Simulation summary

Within transition-state theory on rev-vdW-DF2//r²SCAN+rVV10 (no better than guessing on published processes), the initial uptake of HfCl4 after the inhibitor (dimethylamino)trimethylsilane (100 Pa; a full layer wherever it stays) on bare W(110) versus amorphous SiO2 with 4.1 OH per nm² (precursor at 10 Pa) (remark: this method missed its lab check on sticking probabilities; first steps on ideal surfaces, not a film's selectivity; one patch of a glass that a learned potential made; the slab has a lower form; this approach missed its lab check on selectivity; uptake on SiO2 may be too high; uptake on W(110) is rough) is found to have a log10 of the W(110)/SiO2 uptake rate ratio at 150 °C of 8.9 and a log10 of the W(110)/SiO2 uptake rate ratio at 250 °C of 7.3. Within LDA on r²SCAN+rVV10 geometries, a free-standing (101) slab of nonpolar orthorhombic (Pbcn) Hf0.5Zr0.5O2 with 3 cation layers (indices in the a, b, c = 4.9, 5.7, 5.2 Å setting, Hf/Zr alternating plane by plane, adsorbate-free) (remark: not checked against measurements; the film left that phase as it relaxed, and what it became depends on the search) is found to have a slab energy in excess of the bulk crystal divided by the total area of both surfaces of 1.417 J/m², a relative energy ΔE referenced to monoclinic P21/c bulk of 1400.6 meV per cation and an abs(E_vac(top face) − E_vac(bottom face)) of 0.06 eV.